Calculated properties

Compound  Space group  System  Method  Remark  Result
diamond cubic Si  Fd-3m  (H_{i} + Au_{Si}) complex, net spin moment: 1 μB for charge +1, 2 μB for charge 0  HSE06  the spin is unsure  ΔQ in the one-dimensional configuration coordinate diagram (+1/0) 1.32 amu^½ Å; largest atom displacement on changing charge state, +1/0 0.08 Å
sapphire (Al2O3)  -  point defect Rh_{Al}, net spin moment: 0 μB for charge 0, 1 μB for charge -1  HISS  -  ΔQ in the one-dimensional configuration coordinate diagram (0/-1) 1.56 amu^½ Å; largest atom displacement on changing charge state, 0/-1 0.19 Å